Computed values

Ag7In3 in C2/m by BEEF-vdW => N(E) within ~0.2 eV of EF 0.279 states/eV per atom
intermetallic Sc6Ru5Sn (001) in Immm, #71, film thickness 20.3 Å by DFT (PBEsol) => N(E) within ~0.2 eV of EF 0.660 states/eV per atom
La8AgCu2 in C2/m, (110) surface, 14.8 Å film by r2SCAN meta-GGA => N(E) within ~0.2 eV of EF 1.105 states/eV per atom
intermetallic Ba2IrPdIn4 (010) in Amm2, #38, film thickness 11.3 Å by r2SCAN meta-GGA => N(E) within ~0.2 eV of EF 0.575 states/eV per atom